Simulation summary

HSE12s run on (001)-oriented Ru2ZnO6 surface (P4_2/mnm, #136), 9.1-Å-thick slab finished: ionisation energy = 6.18 eV